Ta2NbMo3Co15Pt3 (P1) by r2SCAN meta-GGA => net magnetic moment 0.5 μB per atom
Ni5Pt3Pd6Al2 (C2) by GAM (remark: doubtful) => net magnetic moment 0.3 μB per atom
(10-10) GdPt2In surface (P63/mmc), 7.9 Å thick layer by HSE06 hybrid DFT => net magnetic moment 1.8 μB per atom
Cs4RhO4 (I4/m) by sX-LDA (remark: not the ground state) => net magnetic moment 0.3 μB per atom
Nb2TiVS5O3 (Cm) by GGA-PBEsol => net magnetic moment 0.2 μB per atom
ZrCoNiIn (F-43m) by HSE12s => net magnetic moment 0.5 μB per atom
(11-20) RbFeO6I surface (P312), 7.5 Å thick layer by r2SCAN meta-GGA => net magnetic moment 0.4 μB per atom
EuCo2Si2 (I4/mmm) by HSE06 hybrid DFT => net magnetic moment 1.4 μB per atom
WPt2Ni, (100) film, about 10 Å thick ({110} on the underlying tetragonal axes), with Co for the outermost Ni by r2SCAN meta-GGA => net magnetic moment 0.2 μB per atom
MnGeS4 (C2/m), nanosheet, layer count 2 by DFT-LDA => net magnetic moment 0.5 μB per atom
(110) MnRuCoSi surface (F-43m), 4.0 Å thick layer by r2SCAN meta-GGA => net magnetic moment 1.2 μB per atom
Fe6CoPt2Ni (P4mm) by HSEsol => net magnetic moment 2.2 μB per atom
Co2NiAg (I4/mmm), (100) surface, 3.6 Å film by GGA-PBEsol => net magnetic moment 1.1 μB per atom
Fe2P2O7, (010)-oriented film, roughly 12 Å in thickness, outermost Fe sites occupied by Co by r2SCAN meta-GGA => net magnetic moment 0.7 μB per atom
LuSc5IrO12 (P1) by HSE06 hybrid DFT => net magnetic moment 0.2 μB per atom
(11-20) CoAl surface (P3m1), 5.3 Å thick layer by HSE06 hybrid DFT => net magnetic moment 0.9 μB per atom
(010) HoH2O2Cl surface (P21/m), 3.6 Å thick layer by HLE17 => net magnetic moment 0.7 μB per atom
ordered RhCoHgAl0.5Ga0.5 (P-4m2) by GGA-PBEsol => net magnetic moment 0.1 μB per atom
IrNiO4 (P2/c), (001) surface, 10.0 Å film by HSE06 hybrid DFT => net magnetic moment 0.2 μB per atom
(001) FeCoNi3 surface (Cmcm), 6.9 Å thick layer by BEEF-vdW => net magnetic moment 1.3 μB per atom
CoPd2 (I4/mmm) by HSE06 hybrid DFT => net magnetic moment 0.9 μB per atom
(100) Mn3Fe4 surface (C2/m), 8.0 Å thick layer by r2SCAN meta-GGA => net magnetic moment 3.2 μB per atom
V2TiO5 (Cmcm), (001) surface, 9.7 Å film by HSE06 hybrid DFT => net magnetic moment 0.5 μB per atom
(100) Ta4Cr surface (I4/m), 3.6 Å thick layer by rev-vdW-DF2+SOC => net magnetic moment 0.7 μB per atom
(100) YVGe surface (P4/nmm), 7.7 Å thick layer by r2SCAN meta-GGA (remark: doubtful) => net magnetic moment 0.0 μB per atom
(110) HoVO4 surface (I41/amd), 5.0 Å thick layer by r2SCAN meta-GGA => net magnetic moment 0.7 μB per atom
CoPt (R3m), (11-20) surface, 6.7 Å film by GGA-PBEsol => net magnetic moment 1.1 μB per atom
CoNiAg14 (Cmmm) by HSE06 hybrid DFT => net magnetic moment 0.1 μB per atom
V3C (Pmmn), (100) surface, 6.2 Å film by GGA-PBEsol => net magnetic moment 0.2 μB per atom
Sc2FeCo3, (10-10) film, about 8 Å thick (on the ordered crystal's own axes) by HSE06 hybrid DFT => net magnetic moment 1.1 μB per atom
Mn3Co5Ni2 (P4/mmm), (110) surface, 3.4 Å film by HSE06 hybrid DFT (remark: not the ground state) => net magnetic moment 2.3 μB per atom
(001) YFeF6 surface (Fm-3m), 4.1 Å thick layer by HSE06 hybrid DFT => net magnetic moment 0.6 μB per atom